First-principles data

[HSE06] BN in F-43m, vacancy of B next to a vacancy of N, charge +2, spin 1, about C3v symmetry, nucleus: B with 4 N at 1.53 to 1.58 Å, 1.53 Å from the atom with the most spin, mean of 3 alike (remark: the sign means little, as η is near 1): ¹¹B quadrupolar coupling constant CQ = 0.29 MHz, electric field gradient asymmetry parameter = 0.99